DFT results

Al26UB54 (P6/mmm, No. 191) was studied in r2SCAN meta-GGA, where its E_f equals -0.03 eV atom⁻¹.